- otherwise adsorbate-free InP(110) surface, reaction C2H5* → H* + C2H4(g) (β-hydride elimination; the group's β H atom goes to a surface P atom that is bonded to its site) at two bonded surface atoms (In-C2H5 and bare P), A = 1.47 nm² per surface cell: r²SCAN+rVV10 (remark: the reference surface relaxed to a lower form) H-P bond length of the newly formed bond in the product 1.42 Å